Computed values

Compound & Space group & System & Method & Remark & Electron effective mass m* [m₀] \\
\hline
Al$_2$PAs & R3m, no. 160 & - & LDA & - & 0.33 \\
AlSiGeTaO$_8$ & I-4m2, no. 119 & - & LDA & - & 0.90 \\
Pb2SSe & Pmmn & - & PBE & doubtful & 0.14 \\
Ga$_4$AlP$_5$ & R3m, no. 160 & - & LDA & - & 0.39 \\
Sr$_2$TiSnO$_6$ & P4mm, no. 99 & +2.25% biaxial strain in the (001) plane, other dimensions held & RPBE & doubtful & 0.73 \\
Sn3As4 & P-43m & - & revTPSS & - & 0.19 \\
Zn$_4$SSe$_2$Te & Pmm2, no. 25 & +2% uniaxial strain along [100], other dimensions held & PBE & - & 0.11 \\
Sn$_2$SeTe & - & two-dimensional crystal & PBEsol & - & 0.07 \\
Sn2TiGeS4Se4 & C2 & - & SCAN & - & 0.86 \\
YNbO$_4$ (yttrium niobate) & P2$_1$, no. 4 & -3% biaxial strain in the (001) plane & r2SCAN & doubtful & 1.76 \\
NaBiTi2O6 & P4mm & - & PBE & doubtful & 0.82 \\
BaCaTi2O6 & Fm-3m & on the lattice of BaSrTi2O6 & PBEsol & - & 0.56 \\
TiSiO$_4$ (titanium orthosilicate) & P-42$_1$m, no. 113 & - & r2SCAN+D3(BJ)-ATM & - & 2.29 \\
Li$_2$ZnSnS$_4$ & I-4, no. 82 & - & vdW-DF-cx & - & 0.37 \\
Pb2AlTaO6 & P4/mmm & - & rev-vdW-DF2 & doubtful & 0.43 \\
Rb4SnO4 & P-1 & +1% uniaxial strain along [100] & WC & - & 0.41 \\
ZrWO$_5$ & I4mm, no. 107 & - & r2SCAN & - & 0.47 \\
LaScBi2O6 & R3, no. 146 & - & r2SCAN+rVV10 & - & 0.92 \\
CaGa$_2$PbO$_6$ & R-3, no. 148 & at 3 GPa & GLLB-SC & - & 0.50 \\
Sr$_2$YTaO$_6$ (strontium yttrium tantalate) & Amm2, no. 38 & on the lattice of Sr2ScTaO6 & PBEsol & doubtful & 0.52 \\
RbCaBr2I & Pmma & +1.2% uniaxial strain along [001] & PBE & - & 0.36 \\
GeS (germanium monosulfide) & - & two-dimensional crystal, +2.4% biaxial strain in its plane & GLLB-SC & - & 0.56 \\
Sr$_3$ReH$_7$ & P6$_3$/mmc, no. 194 & - & PBEsol & - & 0.95 \\
Mg$_5$S$_4$Se & R3m, no. 160 & - & PBE & - & 0.25 \\